Calculated properties

formula	space group	case	theory	nearest-neighbor Ta-S distance (charge state +3) [angstrom]	Ta dopant offset from the lattice site at q = +3 [angstrom]	nearest-neighbor Ta-S distance (charge state +2) [angstrom]	Ta dopant offset from the lattice site at q = +2 [angstrom]
wurtzite cadmium sulphide	P6₃mc	Cd-site Ta (Ta_Cd)	DD-RSH-CAM	2.29	0.02	2.35	0.03